DFT results

* tetragonal Sr2Pt4Ge3Bi (space group P-4m2): r2SCAN meta-GGA σ_abs/V for a small spherical nanoparticle in water at λ = 400–700 nm 27 μm²/μm³, σ_abs/V for a small spherical nanoparticle in water at λ = 700–1350 nm 5.3 μm²/μm³